Calculated properties

r2SCAN+rVV10 predicts that Nb2 cluster on Ir(111) (most stable of the structures adsorbed flat) has a r_min(Nb-Nb) within the cluster of 3.15 Å, a minimum distance to surface Ir atoms of 2.37 Å, a net atomic charge summed over the cluster, Bader method of 2.09 e, a cluster net spin magnetic moment from Hirshfeld analysis of 0.4 Bohr magnetons and an E_adh (vs. isolated cluster at its as-adsorbed geometry, positive if bound) of 12.38 eV.
r²SCAN predicts that an O atom (bonded to 1 In, 1 Ga and 1 Zn; 3.07 Å from the defect) at an O vacancy holding one H (charge +1; as H on metal; the missing O was bonded to 1 In, 1 Ga and 1 Zn; nearest metals Ga at 1.9 Å, In at 2.1 Å, Zn at 2.2 Å, Ga at 3.5 Å and Zn at 3.6 Å) in amorphous In-Ga-Zn oxide (In:Ga:Zn = 1:4:1) (remark: such values missed their lab check; a learned potential made the glass) has a ¹⁷O NMR quadrupolar coupling parameter C_Q of 5.92 MHz and a quadrupole asymmetry parameter η of 0.68.
r2SCAN+rVV10 predicts that Fe_5/ZrN(100) (clean surface) (lowest-energy geometry found, no chemical reaction with the support) (remark: this method missed its lab check) has an energy per atom to break the cluster up completely into isolated adatoms on the surface of 0.55 eV, an adatom detachment energy (one atom, final state an isolated adatom) of 0.96 eV, an energy per atom above the bulk-metal reference of 1.22 eV, a per-atom atomization energy of the supported cluster, to free atoms and the bare surface of 3.67 eV and an E_frag (3 + 2 atoms, fragments adsorbed) of 2.03 eV.
HSE06 predicts that an N vacancy near the Si3N4/GaN interface, polar faces of GaN (GaN(0001)/a-Si3N4, Ga face, interface 1, distance 1.2 Å into a-Si3N4) (remark: one site in one model; this method missed its lab check) has a (+1/0) charge transition level above the VBM of GaN of 2.71 eV and a (0/-1) charge transition level above the VBM of GaN of 2.89 eV.